Simulation summary

GAM gives ordered In0.5Al1.5NAs (space group R3m) a formation energy per atom of 0.25 eV/atom.
HSE gives BaGa2SnO6 (space group P4/mmm) (remark: doubtful: it includes the strain energy of another functional's geometry) a formation energy per atom of -1.59 eV/atom.
DFT-LDA gives OSc4Zr (space group C2/c) (remark: doubtful: it includes the strain energy of another functional's geometry) a formation energy per atom of -1.14 eV/atom.
vdW-DF-C09 predicts that ordered Ti2GaSn2.5Ge0.5 (space group Cm) (remark: doubtful: it includes the strain energy of another functional's geometry) has a formation energy per atom of -0.30 eV/atom.